[DFT (r2SCAN)] Cu (copper) (space group Fm-3m, No. 225), Mn-F pair (Mn on Cu's site and F on Cu's site), 108-site supercell, 2.01 Å apart, on lattice sites 2.53 Å apart, sharing 4 host neighbours: nearest F–Cu separation = 2.36 angstrom, off-centre shift of fluorine relative to its lattice site = 0.50 angstrom